Mg2PBr [R3m, no. 160] by PBE+D3(BJ) -> lowest zone-centre optic mode frequency (negative when imaginary) 55.75 1/cm
NbMoS2Se2 [P3m1], +1.6% biaxial strain in the (0001) plane by PBE+D3(BJ) -> mean atomic volume 19.7 A^3/atom
calcite-type MgCO3, +3% biaxial strain in the (11-20) plane, other dimensions held by DFT-PBE -> strain energy 11.17 meV atom⁻¹, half-trace of the in-plane stress tensor (compression negative) 6.176 GPa
intermetallic Ni3Cu3Sn2 [R3m, no. 160], at 20 GPa by DFT-PBEsol -> lattice parameter a 4.060 Å, c-axis length 19.93 Å, theoretical density 10.58 g/cc, mean NN distance 2.476 Å, minimum distance from Ni to its nearest neighbors 2.470 Å, longest Ni–X distance (X = first-shell neighbor) 2.511 Å